Computed values

[PBEsol] MgCd2PAs (space group P3m1, no. 156): length of lattice vector a = 4.217 Å, lattice constant c = 6.797 Å, ρ_calc = 5.631 g/cm3, mean nearest-neighbour distance = 2.687 Å, shortest bond length from Cd to its first coordination sphere = 2.623 Å, distance from Cd to its farthest first-shell neighbor = 3.021 Å